Simulation summary

| Formula | Case | Theory | Remark | Result |
|---|---|---|---|---|
| a 4-atom Al cluster on TiN(111), with a full layer of O in the places of the next N | lowest form found, unreacted with the surface | RPBE | the same calculation in r2SCAN+rVV10 missed its lab check; a larger cell may hold a lower, longer shape; an idealized termination | Eb = [n E_adatom/slab − E_cluster/slab − (n − 1) E_slab]/n -0.04 eV; E_(N−1) + E1 − EN (adsorbed clusters and isolated adatom) 0.29 eV; energy per atom above the bulk-metal reference 0.19 eV; Eb = (E_slab + n E_atom − E_cluster/slab)/n 2.97 eV; dissociation energy into adsorbed 2-atom and 2-atom clusters 0.36 eV |
| Au6/W(110) | lowest-energy structure found, unreacted with the surface | DFT-PBEsol | the same calculation in r2SCAN+rVV10 missed its lab check; a larger cell may hold a lower, longer shape | Eb = [n E_adatom/slab − E_cluster/slab − (n − 1) E_slab]/n 0.10 eV; E_(N−1) + E1 − EN (adsorbed clusters and isolated adatom) 0.19 eV; energy per atom above the bulk-metal reference -0.49 eV; Eb = (E_slab + n E_atom − E_cluster/slab)/n 4.22 eV; dissociation energy into adsorbed 4-atom and 2-atom clusters 0.32 eV; dissociation energy into adsorbed 3-atom and 3-atom clusters 0.29 eV |
| a 2-atom Nb cluster on Si(111), with one H on each top Si atom | lowest form found, including any reaction with the surface | DFT-PBEsol | the same calculation in r2SCAN+rVV10 missed its lab check; it reacts with the surface, and a lower structure may well be missing | Eb = [n E_adatom/slab − E_cluster/slab − (n − 1) E_slab]/n 0.69 eV; energy per atom above the bulk-metal reference 2.29 eV |
| a 6-atom Co cluster on bare TaC(100) | lowest form found, unreacted with the surface | RPBE | the same calculation in r2SCAN+rVV10 missed its lab check; a larger cell may hold a lower, longer shape; the program warned about an electronic state | Eb = [n E_adatom/slab − E_cluster/slab − (n − 1) E_slab]/n 0.89 eV; E_(N−1) + E1 − EN (adsorbed clusters and isolated adatom) 0.83 eV; energy per atom above the bulk-metal reference 0.80 eV; Eb = (E_slab + n E_atom − E_cluster/slab)/n 3.55 eV; dissociation energy into adsorbed 4-atom and 2-atom clusters 0.87 eV; dissociation energy into adsorbed 3-atom and 3-atom clusters 1.22 eV |
| Ti_2 cluster on the clean α-Al2O3(0001) surface | lowest-energy structure found, unreacted with the surface | rev-vdW-DF2 | the same calculation in r2SCAN+rVV10 missed its lab check; a cluster changed between flat and heaped in this method | Eb = [n E_adatom/slab − E_cluster/slab − (n − 1) E_slab]/n 0.47 eV; E_(N−1) + E1 − EN (adsorbed clusters and isolated adatom) 0.93 eV; energy per atom above the bulk-metal reference 1.43 eV; Eb = (E_slab + n E_atom − E_cluster/slab)/n 3.95 eV |
| Al_2 cluster on the clean GaAs(110) surface | lowest-energy structure found, unreacted with the surface | DFT-PBEsol | the same calculation in r2SCAN+rVV10 missed its lab check; the flat form isn't level | Eb = [n E_adatom/slab − E_cluster/slab − (n − 1) E_slab]/n 0.23 eV; E_(N−1) + E1 − EN (adsorbed clusters and isolated adatom) 0.45 eV; energy per atom above the bulk-metal reference 1.06 eV; Eb = (E_slab + n E_atom − E_cluster/slab)/n 2.75 eV |
| a 6-atom Co cluster on Ru(0001), with a quarter layer of O in hcp hollows (2×2) | lowest form found, unreacted with the surface | r2SCAN+rVV10 | this method missed its lab check; a much lower form may have been missed; a larger cell may hold a lower, longer shape; rests on an intact structure that is metastable against reacting with the surface; the slab's magnetism may be an artefact | Eb = [n E_adatom/slab − E_cluster/slab − (n − 1) E_slab]/n 0.58 eV; E_(N−1) + E1 − EN (adsorbed clusters and isolated adatom) 0.60 eV; Eb = (E_slab + n E_atom − E_cluster/slab)/n 4.00 eV; dissociation energy into adsorbed 4-atom and 2-atom clusters 0.51 eV; dissociation energy into adsorbed 3-atom and 3-atom clusters -0.07 eV |
| Pt_3 on monolayer h-BN | lowest-energy structure found, unreacted with the surface | rev-vdW-DF2 | the same calculation in r2SCAN+rVV10 missed its lab check | Eb = [n E_adatom/slab − E_cluster/slab − (n − 1) E_slab]/n 1.34 eV; E_(N−1) + E1 − EN (adsorbed clusters and isolated adatom) 2.62 eV; energy per atom above the bulk-metal reference 2.76 eV |
| Co3/Ta(110) | lowest-energy structure found, unreacted with the surface | RPBE | the same calculation in r2SCAN+rVV10 missed its lab check | Eb = [n E_adatom/slab − E_cluster/slab − (n − 1) E_slab]/n -0.08 eV; E_(N−1) + E1 − EN (adsorbed clusters and isolated adatom) -0.14 eV; energy per atom above the bulk-metal reference 0.06 eV; Eb = (E_slab + n E_atom − E_cluster/slab)/n 4.29 eV |
| Ir_2 on unpassivated Ge(100) p(2×2) (buckled-dimer reconstruction) | most stable structure found, including reactions with the surface | rev-vdW-DF2 | the same calculation in r2SCAN+rVV10 missed its lab check; may include a change of the surface itself; an atom lies within the surface; it reacts with the surface, and a lower structure may well be missing | Eb = [n E_adatom/slab − E_cluster/slab − (n − 1) E_slab]/n 1.13 eV; energy per atom above the bulk-metal reference 0.50 eV; Eb = (E_slab + n E_atom − E_cluster/slab)/n 7.21 eV |
| a 4-atom Cu cluster on θ-TaN(0001), with a full layer of NH in the places of the next N | lowest form found, unreacted with the surface | RPBE | the same calculation in r2SCAN+rVV10 missed its lab check; an idealized termination | Eb = [n E_adatom/slab − E_cluster/slab − (n − 1) E_slab]/n 0.64 eV; E_(N−1) + E1 − EN (adsorbed clusters and isolated adatom) 0.44 eV; energy per atom above the bulk-metal reference 1.58 eV; Eb = (E_slab + n E_atom − E_cluster/slab)/n 1.46 eV; dissociation energy into adsorbed 2-atom and 2-atom clusters 0.93 eV |
| Al_3 cluster on the clean NiAl(110) surface | lowest-energy structure found, unreacted with the surface | r2SCAN+rVV10 | this method missed its lab check | Eb = [n E_adatom/slab − E_cluster/slab − (n − 1) E_slab]/n 0.24 eV; E_(N−1) + E1 − EN (adsorbed clusters and isolated adatom) 0.36 eV; energy per atom above the bulk-metal reference 0.03 eV; Eb = (E_slab + n E_atom − E_cluster/slab)/n 3.71 eV |